We ran r2SCAN+rVV10 on the 121Sb Mössbauer effect in Eu<sub>5</sub>Cd<sub>2</sub>Sb<sub>5</sub>F (space group Cmcm, #63) and found that its mean isomer shift against InSb is 0.83 mm/s. We ran r2SCAN+rVV10 on the 121Sb Mössbauer spectrum of Ba2Ag3InSb4 (space group P-4m2) and found that its mean isomer shift against InSb is -0.40 mm/s. When the 121Sb Mössbauer effect in La<sub>2</sub>Y<sub>4</sub>Sb<sub>3</sub>N<sub>2</sub> (space group I4/mmm, #139) is calculated with r2SCAN+rVV10, the mean isomer shift against InSb is 1.74 mm/s. When the 121Sb Mössbauer effect in Sb<sub>3</sub>SCl<sub>7</sub> (space group Cm, #8) is calculated with r2SCAN+rVV10, the mean isomer shift against InSb is -7.59 mm/s. We ran r2SCAN+rVV10 on the 121Sb Mössbauer effect in SrPdSb<sub>2</sub> (space group Cmcm, #63) and found that its mean isomer shift against InSb is -0.55 mm/s. We ran r2SCAN+rVV10 on the 121Sb Mössbauer spectrum of LaRuSb3 (space group Pbcm) and found that its mean isomer shift against InSb is -0.05 mm/s. We ran r2SCAN+rVV10 on the 121Sb Mössbauer spectrum of CsSb2 (space group C2/m) and found that its mean isomer shift against InSb is -1.65 mm/s. We ran r2SCAN+rVV10 on the 121Sb Mössbauer spectrum of CsKLi4Sb2 (space group Pmm2) and found that its mean isomer shift against InSb is 1.66 mm/s. When the 121Sb Mössbauer effect in Ba<sub>3</sub>InSb<sub>3</sub> (space group Cmce, #64) is calculated with r2SCAN+rVV10, the mean isomer shift against InSb is 0.73 mm/s. When the 121Sb Mössbauer spectrum of BiSb2As (space group R3m) is calculated with r2SCAN+rVV10, the mean isomer shift against InSb is -2.65 mm/s. We ran r2SCAN+rVV10 on the 121Sb Mössbauer effect in Ba<sub>3</sub>Sb<sub>2</sub>S<sub>7</sub> (space group C2/c, #15) and found that its mean isomer shift against InSb is -3.56 mm/s. We ran r2SCAN+rVV10 on the 121Sb Mössbauer effect in Ba<sub>2</sub>AgAuSb<sub>2</sub> (space group P-6m2, #187) and found that its mean isomer shift against InSb is 1.20 mm/s.